First-principles data

* ZrRuZnIn (F-43m): SevenNet-l3i5 (machine-learned potential) (remark: without LO-TO splitting) highest Γ-point phonon frequency 157 1/cm
* TaZrK$_2$O$_6$ (Fm$\bar{3}$m, #225): hybrid DFT (HSE06) mean density of states in a window of roughly ±0.2 eV centred on E$_F$ 0.442 states/eV per atom, VRH shear modulus G 98.76 GPa, polycrystalline Young's modulus (Hill) 248.8 GPa, C$_{11}$ 372.9 GPa, C$_{12}$ 71.95 GPa, C$_{44}$ 74.04 GPa
* VMgO$_3$ (Cmcm, #63): PBEsol+SOC highest spin magnetic moment among all atomic sites 0.992 μ_B, largest orbital moment magnitude on any atom 0.024 μ_B
* Pt$_2$FeNb (P4/mmm, #123): PET-OMat-S (machine-learned potential) VRH shear modulus G 110.1 GPa, polycrystalline Young's modulus (Hill) 268.2 GPa, C$_{11}$ 240.7 GPa, C$_{12}$ 113.8 GPa, C$_{13}$ 104.3 GPa, C$_{33}$ 306.5 GPa
* LiRbTeBr$_6$ (P312, #149): HISS (remark: without LO-TO splitting) highest Γ-point phonon frequency 254 1/cm
* ScInAl2O6 (P-3m1), at 8 GPa: hybrid DFT (HSE06) mean atomic volume 10.2 A^3/atom
* AuPt$_2$Hf (P4/mmm, #123): DFT (r2SCAN) ΔE$_f$ -0.73 eV/atom
* SnC (Cm, #8): DFT (r2SCAN) theoretical E$_{gap}$ 0.00 eV